Computed values

- β-silicon carbide, iridium substituting for carbon (Ir_C), defects of charge +1 at 1 × 10²⁰ cm⁻³, no scattering by free electrons or holes: HSE06 (partly with r2SCAN force constants) + T-matrix and Boltzmann transport (remark: the same calculation in r2SCAN missed its lab check on dopants that give free carriers; the defect's scattering is probably a little low; from a small supercell, whose images affect the defect strongly) average rate of phonon scattering by defects at 2 THz from bond-stiffness changes alone 0.12 ns⁻¹, average rate of phonon scattering by defects at 3 THz from bond-stiffness changes alone 0.67 ns⁻¹, average rate of phonon scattering by defects at 4 THz from bond-stiffness changes alone 2.7 ns⁻¹, average rate of phonon scattering by defects at 6 THz from bond-stiffness changes alone 230 ns⁻¹, average rate of phonon scattering by defects at 8 THz from bond-stiffness changes alone 120 ns⁻¹, average rate of phonon scattering by defects at 12 THz from bond-stiffness changes alone 95 ns⁻¹